Computed values

Compound	Symmetry	Case	Functional	ΔH_f (E_F = E_VBM + E_g/2) [eV]
Bi₆WO₁₂	R-3, no. 148	H at an interstitial site (Hᵢ), defect formation energy minimized over growth conditions	r2SCAN+rVV10 with HSE06 band edges	0.37